{"formula": "Er(10-10) (P63/mmc)/SrCuAs(11-20) (P63/mmc), fit 3", "xc": "r2SCAN+rVV10 with HSE06 band edges", "remark": "this method failed a lab check: a barrier's change between two metals on one substrate; 4f levels left out", "E_c − E_F at the interface [eV]": 0.338, "E_F − E_v at the interface [eV]": 0.186}
{"formula": "TcTi/Al2O3 gate stack", "xc": "r2SCAN with HSE06 band edges", "remark": "a learned potential made the glass; doubtful", "E_F − E_v at the interface [eV]": 4.36}